DFT results

Q: What does r2SCAN shifted to the HSE06 gap give for RbMnAtO6 (P312)?
A: The refractive index at 589 nm (across c) is 2.30 and the refractive index at 589 nm (along c) is 1.95.

Task: estimate the r2SCAN+U shifted to the HSE06 gap result for Co6OF11 (P1).
Answer: refractive index at 589 nm (at 44° from a) 1.59, refractive index at 589 nm (at 37° from c) 1.66 and refractive index at 589 nm (at 46° from a) 1.94